Q: What does r2SCAN+rVV10 give for Hg8Cd7NbTe8S8 (P1)?
A: The formation energy is -0.3 eV/atom.